We ran PBEsol on the (100) surface of tetragonal Mn2GaGe in I4mm, No. 107 (4.1 Å thick film) (remark: doubtful) and found that its density of states within about 0.2 eV of the Fermi level is 0.631 states/eV per atom, its spin polarisation near the Fermi level is -23.10 % and its largest spin moment on one atom is 3.389 μB.

We ran r2SCAN+SOC on tetragonal BaAg2Al2 in P4/nmm, No. 129 and found that its density of states within about 0.2 eV of the Fermi level is 0.623 states/eV per atom.